Calculated properties

formula, case, functional, result
[Ga(C6H5O7)(OH)(H2O)2]⁻ dissolved in water, "octahedral, singlet, ligand bound by 1 alcohol O and 2 carboxyl O, protonated at carboxyl O; ligand, in any protonation state: citrate", B3LYP-D4/C-PCM with no outer waters, internuclear distance between the most positively charged H and the O bonded to it 0.972 angstrom; E_ZPE 473.6 kJ mol⁻¹; coordination number of Ga 6
[AuCl(OH)(H2O)2]⁺ cation in water, "square-planar configuration, multiplicity 1", B3LYP-D4/C-PCM with no outer waters, internuclear distance between the most positively charged H and the O bonded to it 0.977 angstrom; E_ZPE 172.8 kJ mol⁻¹; coordination number of Au 4